Calculated properties

SrBe2PAs [I4mm], (100) surface, 5.6 Å film by TASK (remark: doubtful: the cells may differ in a second way, such as a distortion that only some of them made, so their differences needn't come from the stated change) => valence band maximum below the vacuum level 3.73 eV
Mg2TaN3 [Cmc21], (100) surface, 5.1 Å film by optB86b-vdW => valence band maximum below the vacuum level 4.73 eV
tetragonal CaZrV2O8 [I-4m2], (100) face, slab thickness = 7.0 Å by LDA+U => valence band maximum below the vacuum level 7.57 eV
HfTeSe4, sheet by TASK => valence band maximum below the vacuum level 5.80 eV